DFT results

| Crystal | Case | expt. | Theory | Work function Φ [eV] |
|---|---|---|---|---|
| Al2Cu | (110) film, about 12 Å thick, with In for the outermost Al | - | revPBE | 4.12 |
| WC-type tantalum nitride | (11-20) surface, 4.4 Å film | TaN (phase not stated): work function = 4.3 eV (film, approximate, gate metal) | PBE | 4.17 |